Calculated properties

When Nb2PtAl3 (Cmmm) is calculated with TM, the formation energy from the elements is -0.56 eV atom⁻¹.